Simulation summary

Task: estimate the SevenNet-l3i5 (machine-learned potential) result for TiPtSi (Pnma, no. 62) (cell parameters taken from ZrPtSi).
Answer: bulk modulus 91 GPa

Q: What does PET-OMat-S (machine-learned potential) give for ordered Nb₀.₅Ta₀.₅N (P6̄m2, no. 187)?
A: The bulk modulus is 332 GPa.

Q: What does MACE-MPA-0 (machine-learned potential) give for HfTe2 (Fd-3m)?
A: The average volume per atom is 32.5 Å3/atom.

Q: What does LDA give for InAlS₃ (R32, no. 155)?
A: The enthalpy of formation is -0.95 eV per atom.